First-principles data

Task: estimate the PET-OMat-S (machine-learned potential) result for D023 Pd3In ([001] axis strained by +1.5%, remaining dimensions unchanged).
Answer: ΔE vs. the undeformed cell 1.889 meV atom⁻¹ and σ (uniaxial, tension positive) 2.453 GPa

Task: estimate the DFT-LDA result for GeSb2Te4 (space group R3m) (+1.5% shear strain between [1-100] and [0001]).
Answer: ΔE vs. the undeformed cell 0.421 meV atom⁻¹ and shear stress τ 0.310 GPa

Task: estimate the DFT (PBEsol) result for β-PbO2 (space group No. 136) (applied [001]–[110] shear of +3%).
Answer: ΔE vs. the undeformed cell 1.748 meV atom⁻¹ and shear stress τ 1.313 GPa

Q: What does HSE06 hybrid DFT give for Sr2Cu2O5 (space group No. 55) ([001] axis strained by -3%, remaining dimensions unchanged)?
A: The ΔE vs. the undeformed cell is 9.988 meV atom⁻¹ and the σ (uniaxial, tension positive) is -9.034 GPa.

Q: What does PET-OMat-S (machine-learned potential) give for Sc5Co (space group No. 12) (-0.5% (001) biaxial strain)?
A: The ΔE vs. the undeformed cell is 0.385 meV atom⁻¹ and the half-trace of the in-plane stress tensor (compression negative) is -0.581 GPa.

Q: What does PET-OMat-S (machine-learned potential) give for scheelite-type BaWO4 (space group No. 88) (-1.5% (001) biaxial strain)?
A: The ΔE vs. the undeformed cell is 2.569 meV atom⁻¹ and the half-trace of the in-plane stress tensor (compression negative) is -1.585 GPa.

Q: What does rVV10 give for C18H12Br4 (space group No. 2) (+2.4% (001) biaxial strain, out-of-plane dimension fixed)?
A: The ΔE vs. the undeformed cell is 0.994 meV atom⁻¹ and the half-trace of the in-plane stress tensor (compression negative) is 0.493 GPa.

Q: What does MACE-MPA-0 (machine-learned potential) give for Ag2O3 (space group No. 43) (+1% (100) biaxial strain)?
A: The ΔE vs. the undeformed cell is 0.853 meV atom⁻¹ and the half-trace of the in-plane stress tensor (compression negative) is 0.971 GPa.

Q: What does r2SCAN meta-GGA give for Ga4AlAs2Sb3 (space group No. 44) (+2% (100) biaxial strain, out-of-plane dimension fixed)?
A: The ΔE vs. the undeformed cell is 9.222 meV atom⁻¹ and the half-trace of the in-plane stress tensor (compression negative) is 2.756 GPa.

Task: estimate the SevenNet-l3i5 (machine-learned potential) result for K2Ti4O9 (space group No. 12) (+1.2% strain applied along the [010] axis).
Answer: ΔE vs. the undeformed cell 0.938 meV atom⁻¹ and σ (uniaxial, tension positive) 1.821 GPa

Q: What does SOGGA give for Pb3SnS2Se2 (space group No. 25) (+1.5% strain applied along the [100] axis)?
A: The ΔE vs. the undeformed cell is 0.842 meV atom⁻¹ and the σ (uniaxial, tension positive) is 0.691 GPa.

Task: estimate the SCAN+rVV10 result for Mg4IrPtAl2 (space group No. 187) (-2% (0001) biaxial strain).
Answer: ΔE vs. the undeformed cell 11.57 meV atom⁻¹ and half-trace of the in-plane stress tensor (compression negative) -5.822 GPa

Q: What does PET-MAD-S 1.6 (machine-learned potential) give for Ba2SeH2 (space group I4/mmm) (+0.8% uniaxial strain along [100])?
A: The ΔE vs. the undeformed cell is 0.352 meV atom⁻¹ and the σ (uniaxial, tension positive) is 0.595 GPa.

Q: What does MACE-MPA-0 (machine-learned potential) give for NiCu2Sn4 (space group No. 166) (-3% (0001) biaxial strain)?
A: The ΔE vs. the undeformed cell is 12.33 meV atom⁻¹ and the half-trace of the in-plane stress tensor (compression negative) is -3.172 GPa.

Task: estimate the PET-OMat-S (machine-learned potential) result for ZrTi6C2N5 (space group No. 8) (-2% strain applied along the [010] axis).
Answer: ΔE vs. the undeformed cell 6.399 meV atom⁻¹ and σ (uniaxial, tension positive) -10.42 GPa

Task: estimate the DFT-LDA result for rock salt BaO (space group No. 225) (applied [001]–[110] shear of +1.5%).
Answer: ΔE vs. the undeformed cell 0.529 meV atom⁻¹ and shear stress τ 0.557 GPa

Task: estimate the SevenNet-l3i5 (machine-learned potential) result for BaScCuSe3 (space group No. 63) ([100] axis strained by +3%, remaining dimensions unchanged).
Answer: ΔE vs. the undeformed cell 6.144 meV atom⁻¹ and σ (uniaxial, tension positive) 2.611 GPa

Q: What does r2SCAN meta-GGA give for orthopyroxene MgGeO3 (-0.75% (001) biaxial strain)?
A: The ΔE vs. the undeformed cell is 0.914 meV atom⁻¹ and the half-trace of the in-plane stress tensor (compression negative) is -1.740 GPa.

Q: What does PET-OMat-S (machine-learned potential) give for Mn8Sn (space group I4/mmm) (+2% uniaxial strain along [001], other dimensions held)?
A: The ΔE vs. the undeformed cell is 3.566 meV atom⁻¹ and the σ (uniaxial, tension positive) is 4.534 GPa.

Task: estimate the DFT (PBEsol) result for AgCuF6 (space group No. 149) (applied [1-100]–[0001] shear of +3.6%).
Answer: ΔE vs. the undeformed cell 2.229 meV atom⁻¹ and shear stress τ 1.633 GPa

Task: estimate the r2SCAN meta-GGA result for GeS2 (space group No. 122) (+2% (100) biaxial strain).
Answer: ΔE vs. the undeformed cell 3.647 meV atom⁻¹ and half-trace of the in-plane stress tensor (compression negative) 1.168 GPa

Q: What does SevenNet-l3i5+D3(BJ) (machine-learned potential) give for Ba2AlNbO6 (space group No. 225) (-1% (111) biaxial strain)?
A: The ΔE vs. the undeformed cell is 3.010 meV atom⁻¹ and the half-trace of the in-plane stress tensor (compression negative) is -3.807 GPa.

Task: estimate the PET-MAD-S 1.6 (machine-learned potential) result for WMoGeSi3 (space group No. 99) (+2.25% (001) biaxial strain).
Answer: ΔE vs. the undeformed cell 17.98 meV atom⁻¹ and half-trace of the in-plane stress tensor (compression negative) 9.175 GPa

Task: estimate the r2SCAN meta-GGA result for AuCuBr6 (space group R-3) (-1% biaxial strain in the (0001) plane).
Answer: ΔE vs. the undeformed cell 0.490 meV atom⁻¹ and half-trace of the in-plane stress tensor (compression negative) -0.276 GPa

Task: estimate the Stillinger-Weber (force field) result for Cd3Hg2ZnTe6 (space group No. 156) (+0.8% (0001) biaxial strain).
Answer: ΔE vs. the undeformed cell 1.055 meV atom⁻¹ and half-trace of the in-plane stress tensor (compression negative) 0.638 GPa

Q: What does MS-PBEl give for Pb5SnS5Se (space group No. 6) ([100] axis strained by +2%, remaining dimensions unchanged)?
A: The ΔE vs. the undeformed cell is 1.618 meV atom⁻¹ and the σ (uniaxial, tension positive) is 0.816 GPa.

Q: What does WC give for CdAs2 (space group No. 98) (+2% (110) biaxial strain, out-of-plane dimension fixed)?
A: The ΔE vs. the undeformed cell is 7.325 meV atom⁻¹ and the half-trace of the in-plane stress tensor (compression negative) is 2.186 GPa.

Q: What does r2SCAN meta-GGA give for Li5NBr2 (space group Immm) (+3% biaxial strain in the (001) plane, other dimensions held)?
A: The ΔE vs. the undeformed cell is 6.804 meV atom⁻¹ and the half-trace of the in-plane stress tensor (compression negative) is 2.248 GPa.

Q: What does PET-OMat-S (machine-learned potential) give for TiRh4Al5 (space group No. 123) (-2.25% (001) biaxial strain)?
A: The ΔE vs. the undeformed cell is 11.71 meV atom⁻¹ and the half-trace of the in-plane stress tensor (compression negative) is -5.938 GPa.

Q: What does PET-OMat-S+D3(BJ) (machine-learned potential) give for Bi2WO6 (space group No. 12) (-1.5% strain applied along the [010] axis)?
A: The ΔE vs. the undeformed cell is 3.180 meV atom⁻¹ and the σ (uniaxial, tension positive) is -4.823 GPa.

Q: What does PET-OMAD-S (machine-learned potential) give for BaSrCuP2 (space group No. 36) (+1% (001) biaxial strain)?
A: The ΔE vs. the undeformed cell is 1.631 meV atom⁻¹ and the half-trace of the in-plane stress tensor (compression negative) is 0.728 GPa.

Q: What does MACE-MPA-0 (machine-learned potential) give for LiCrO2 (space group No. 12) (+0.75% (001) biaxial strain) (remark: doubtful)?
A: The ΔE vs. the undeformed cell is 1.108 meV atom⁻¹ and the half-trace of the in-plane stress tensor (compression negative) is 2.525 GPa.